Simulation summary

| Crystal | Case | Functional | Remark | Result |
|---|---|---|---|---|
| otherwise hydrogen-covered germanium (001)-(2×1) surface | reaction SiCl3* + H* → SiCl2* + HCl(g) (elimination from an adsorbed fragment; the group's Cl leaves with the other site's H, and its Si atom bonds to that site) at the two atoms of one dimer (Ge-SiCl3 and Ge-H), slab model with a 2.56 nm² lateral cell | transition-state theory on ωB97M-V//r2SCAN+rVV10 | not checked against measurements | base-10 logarithm of the barrier-crossing rate constant in s⁻¹ at 300 °C -13.0; base-10 logarithm of the barrier-crossing rate constant in s⁻¹ at 400 °C -9.0; base-10 logarithm of the barrier-crossing rate constant in s⁻¹ at 500 °C -6.0 |
| SiO2(101) (α-cristobalite, 4.9 single silanols/nm²) | reaction O-Si(SiCl3)Cl2* + OH → O-Si(SiCl3)Cl(OH)* + Cl (ligand's substitution by a radical; following O-H* + Si2Cl6 → O-Si(SiCl3)Cl2* + HCl; the grafted Si is bonded to one O of the surface; SiCl3 = trichlorosilyl), simulation box cross-sectional area: 1.63 nm2 | transition-state theory on r2SCAN+rVV10 | not checked against measurements; a barrierless path may exist | common logarithm of the rate coefficient in s⁻¹ for reaction from the adsorbed state at T = 400 °C 11.6 |
| NH2/H-terminated AlN(10-10) (one NH2 per surface Al, one H per surface N) | reaction N-H* + SiH2(NEt2)2 → N-SiH2(NEt2)* + HNEt2 (first ligand exchange), simulation box cross-sectional area: 0.93 nm2 | transition-state theory on rev-vdW-DF2//r2SCAN+rVV10 | r2SCAN+rVV10 missed its lab check on barriers; a higher saddle may lie on the way; crowded by its periodic images | common logarithm of the rate coefficient in s⁻¹ for reaction from the adsorbed state at T = 100 °C 1.1; common logarithm of the rate coefficient in s⁻¹ for reaction from the adsorbed state at T = 200 °C 3.3; common logarithm of the rate coefficient in s⁻¹ for reaction from the adsorbed state at T = 300 °C 4.7; common logarithm of the rate coefficient in s⁻¹ for reaction from the adsorbed state at T = 400 °C 5.7 |
| TiN(100) clean surface | reaction SiH3* → SiH2* + H* (further dissociation; following SiH3(NiPr2) → SiH3* + NiPr2*; the grafted Si is bonded to no atom of the surface), slab model with a 1.16 nm² lateral cell | transition-state theory on rev-vdW-DF2//r2SCAN+rVV10 | not checked against measurements | base-10 logarithm of the barrier-crossing rate constant in s⁻¹ at 100 °C 1.2; base-10 logarithm of the barrier-crossing rate constant in s⁻¹ at 200 °C 3.6; base-10 logarithm of the barrier-crossing rate constant in s⁻¹ at 300 °C 5.1; base-10 logarithm of the barrier-crossing rate constant in s⁻¹ at 400 °C 6.2 |
| bare Al(111) | reaction WCl5 → WCl4* + Cl* (dissociative adsorption), 1.10 nm² cell | transition-state theory on RPBE//r2SCAN+rVV10 | r2SCAN+rVV10 missed its lab check on barriers | log10 of the rate coefficient in s⁻¹ for crossing the barrier out of the adsorbed state at 100 °C 11.8; log10 of the rate coefficient in s⁻¹ for crossing the barrier out of the adsorbed state at 200 °C 12.1 |
| hydroxylated α-Al2O3(0001) surface with 15.3 nm⁻² of bridging OH | reaction O-H* + O-Al(OiPr)2* → (O)2Al(OiPr)* + iPrOH (later ligand exchange; following O-H* + Al(OiPr)3 → O-Al(OiPr)2* + iPrOH; the grafted Al is bonded to one O and two OH of the surface), simulation box cross-sectional area: 1.37 nm2 | transition-state theory on RPBE//r2SCAN+rVV10 | r2SCAN+rVV10 missed its lab check on barriers | common logarithm of the barrier-crossing rate coefficient in s⁻¹ at 100 °C 9.6; common logarithm of the barrier-crossing rate coefficient in s⁻¹ at 200 °C 10.3; common logarithm of the barrier-crossing rate coefficient in s⁻¹ at 300 °C 10.7; common logarithm of the barrier-crossing rate coefficient in s⁻¹ at 400 °C 11.0 |
| Si(111), with one CH3 on each top Si atom | etch step (*Si)3Si(CH3) + HF(g) + HF(g) → (*Si)3SiF + CH4(g) + HF(g) (HF replacing CH3, with a second HF as the proton's relay), 1.15 nm² cell | transition-state theory on rev-vdW-DF2//r2SCAN+rVV10 | r2SCAN+rVV10 missed its lab check on barriers; a lower path may exist | common logarithm of the rate coefficient in s⁻¹ for crossing the barrier from the adsorbed state at 25 °C -19.3; common logarithm of the rate coefficient in s⁻¹ for crossing the barrier from the adsorbed state at 250 °C -6.2; common logarithm of the rate coefficient in s⁻¹ for crossing the barrier from the adsorbed state at 600 °C 0.6 |
| (0001) surface of β-Si3N4 terminated by OH (6.0 nm⁻²) and NH (6.0 nm⁻²) | etch step (*N)2(*NH)SiF + HF(g) + NH3(g) → (*N)(*NH)SiF2 + *NH + NH3(g) (HF breaking the Si-N back bond (to *N), with NH3 as the proton's relay), simulation box with 1.50 nm² in-plane area | transition-state theory on RPBE//r2SCAN+rVV10 | r2SCAN+rVV10 missed its lab check on barriers; a proton is already shared or passed in the adsorbed state; the products lie above the transition state; the surface is metastable, as it has a lower form | common logarithm of the rate coefficient in s⁻¹ for crossing the barrier from the adsorbed state at 25 °C -8.7; common logarithm of the rate coefficient in s⁻¹ for crossing the barrier from the adsorbed state at 250 °C 0.8; common logarithm of the rate coefficient in s⁻¹ for crossing the barrier from the adsorbed state at 600 °C 5.9 |
| GaAs(001)-c(4×4)α, otherwise clean | reaction AsH2C(CH3)3(g) + CH3* → AsHC(CH3)3* + CH4(g) (exchange with a surface group; the molecule's H atom bonds to the surface group's C atom, and the rest of the molecule stays on the surface) at a surface Ga atom, H on a neighbouring As, middle dimer of its block, 1.28 nm² cell | transition-state theory on HSE06-D3(BJ)//r2SCAN+rVV10 | not checked against measurements | log10 of the rate coefficient in s⁻¹ for crossing the barrier out of the adsorbed state at 400 °C 0.9; log10 of the rate coefficient in s⁻¹ for crossing the barrier out of the adsorbed state at 550 °C 3.0; log10 of the rate coefficient in s⁻¹ for crossing the barrier out of the adsorbed state at 700 °C 4.5 |
| 4H-SiC(0001), with one OH on each top Si atom | reaction O-H* + WF6 → O-WF5* + HF (first ligand exchange), 0.98 nm² cell | transition-state theory on r2SCAN+rVV10 | this method missed its lab check on barriers; a lower path may exist; on the hexagonally stacked one of this polytype's two terraces | log10 of the rate coefficient in s⁻¹ for crossing the barrier out of the adsorbed state at 300 °C 4.2; log10 of the rate coefficient in s⁻¹ for crossing the barrier out of the adsorbed state at 400 °C 5.1 |
| hydroxylated rutile SnO2(110), with 4.7 terminal OH and 4.7 bridging OH per nm² | reaction O-SnI3* + H2O → O-SnI2(OH)* + HI (co-reactant's ligand exchange; following O-H* + SnI4 → O-SnI3* + HI; the grafted Sn is bonded to one O and one OH of the surface), 1.29 nm² cell | transition-state theory on HSE06-D3(BJ)//r2SCAN+rVV10 | r2SCAN+rVV10 missed its lab check on barriers; sensitive to the slab's thickness; the products lie above the transition state; the saddle may be that of another motion | common logarithm of the rate coefficient in s⁻¹ for reaction from the adsorbed state at T = 300 °C 3.4; common logarithm of the rate coefficient in s⁻¹ for reaction from the adsorbed state at T = 400 °C 5.0 |
| otherwise clean Si0.5Ge0.5(001)-2×1, strained to the lattice of Si (−2.0%) | reaction SiCl2* → SiCl* + Cl* (decomposition of an adsorbed fragment; the group's Cl moves to a surface Si atom that is two bonds from its site) bridging the two atoms of one dimer (Si and Si), 2.36 nm² cell | transition-state theory on rev-vdW-DF2//r2SCAN+rVV10 | r2SCAN+rVV10 missed its lab check on barriers; may be too high, as neighbouring dimers tilt alike at a saddle; one random arrangement of the alloy | base-10 logarithm of the barrier-crossing rate constant in s⁻¹ at 400 °C 10.1; base-10 logarithm of the barrier-crossing rate constant in s⁻¹ at 600 °C 10.7; base-10 logarithm of the barrier-crossing rate constant in s⁻¹ at 800 °C 11.1; base-10 logarithm of the barrier-crossing rate constant in s⁻¹ at 1000 °C 11.3 |
| bare Pt(111) surface | reaction NMe2* → MeN=CH2* + H* (ligand's decomposition on a metal; following HNMe2 → NMe2* + H), slab model with a 1.07 nm² lateral cell | transition-state theory on RPBE//r2SCAN+rVV10 | its electronic state is in doubt | base-10 logarithm of the barrier-crossing rate constant in s⁻¹ at 100 °C 9.5; base-10 logarithm of the barrier-crossing rate constant in s⁻¹ at 200 °C 10.0; base-10 logarithm of the barrier-crossing rate constant in s⁻¹ at 300 °C 10.3; base-10 logarithm of the barrier-crossing rate constant in s⁻¹ at 400 °C 10.6 |
| clean a-InGaZnO4 slab | reaction AlMe2(OiPr) → AlMe(OiPr)* + Me* (dissociative adsorption), simulation box cross-sectional area: 1.16 nm2 | transition-state theory on r2SCAN+rVV10 | this method missed its lab check on barriers; a lower path may exist; one patch of a glass that a learned potential made | common logarithm of the rate coefficient in s⁻¹ for reaction from the adsorbed state at T = 100 °C 7.2; common logarithm of the rate coefficient in s⁻¹ for reaction from the adsorbed state at T = 200 °C 8.2; common logarithm of the rate coefficient in s⁻¹ for reaction from the adsorbed state at T = 300 °C 8.9; common logarithm of the rate coefficient in s⁻¹ for reaction from the adsorbed state at T = 400 °C 9.3 |
| LaF3(0001) | ligand transfer F* + HBr → Br* + HF, which hands Br to a top La atom (originally bonded to 9 F), 1.33 nm² cell | transition-state theory on HSE06-D3(BJ)//r2SCAN+rVV10 | r2SCAN+rVV10 missed its lab check on barriers; a lower path may exist; the products lie above the transition state | log10 of the unimolecular rate constant in s⁻¹ at 150 °C, adsorbed state to transition state 11.1; log10 of the unimolecular rate constant in s⁻¹ at 250 °C, adsorbed state to transition state 11.3; log10 of the unimolecular rate constant in s⁻¹ at 350 °C, adsorbed state to transition state 11.4 |